MoSi2 (space group I4/mmm); r2SCAN meta-GGA (remark: not checked against measurements; may not be converged with the cell's size); Schottky formation energy per f.u. (isolated vacancies) 7.18 eV; formation energy of a well-separated antisite pair 9.33 eV; formation energy of an Mo Frenkel pair (isolated vacancy and interstitial) 12.50 eV; formation energy of an Si Frenkel pair (isolated vacancy and interstitial) 7.46 eV